{"formula": "(1 0 1) CuIn17Sb6S36 surface", "sg": "Pm, no. 6", "xc": "r2SCAN meta-GGA", "remark": "may be polar", "surface energy [J/m2]": 0.24}
{"formula": "(01-11) Zn2Al surface", "sg": "P-3m1, no. 164", "xc": "r2SCAN meta-GGA", "surface energy [J/m2]": 0.68}
{"formula": "Na4Sn3GeP4", "sg": "P3m1", "case": "(11-20) surface", "xc": "r2SCAN+rVV10", "surface energy [J/m2]": 0.87}
{"formula": "(10-10) BeAl2C2 surface", "sg": "P6_3/mmc, no. 194", "xc": "r2SCAN meta-GGA", "surface energy [J/m2]": 1.39}
{"formula": "(1 1 0) TiGaAl2 surface", "sg": "I4/mmm, no. 139", "xc": "r2SCAN meta-GGA", "surface energy [J/m2]": 1.78}
{"formula": "(0001) KZn4P3 surface", "sg": "R-3m, no. 166", "xc": "r2SCAN meta-GGA", "surface energy [J/m2]": 0.54}
{"formula": "MnIrBi4", "sg": "P21212", "case": "(011) surface", "xc": "r2SCAN+rVV10", "remark": "perhaps lowered by a distortion", "surface energy [J/m2]": 0.79}
{"formula": "(1 0 0) Nb3N surface", "sg": "Pnma, no. 62", "xc": "r2SCAN meta-GGA", "surface energy [J/m2]": 2.43}
{"formula": "(0 0 1) Ba16W7ReO39N surface", "sg": "Cm, no. 8", "xc": "r2SCAN meta-GGA", "surface energy [J/m2]": 0.52}
{"formula": "(10-11) Hf10Ga7 surface", "sg": "P-31m, no. 162", "xc": "r2SCAN meta-GGA", "surface energy [J/m2]": 1.72}
{"formula": "(01-13) LiAuGa2O4 surface", "sg": "P-3m1, no. 164", "xc": "r2SCAN meta-GGA", "surface energy [J/m2]": 1.04}
{"formula": "(0 0 1) SrLa2Co2ThO8 surface", "sg": "P4/mmm, no. 123", "xc": "r2SCAN meta-GGA", "surface energy [J/m2]": 1.02}